Simulation summary

When the reaction MoO(C2H5)Cl2* → MoOCl2* + C2H5* on Mo(110) is calculated with rev-vdW-DF2 (remark: the saddle is mainly another motion than the bond's breaking; further bonds break past the saddle), the dTS(Mo-C), breaking bond is 2.63 Å, the magnitude of the imaginary frequency at the transition state in the rigid-slab approximation is 62 cm^-1, the q_ads(TS), net Bader charge is -2.03 e and the ΔZPE‡ (forward) is -0.02 eV.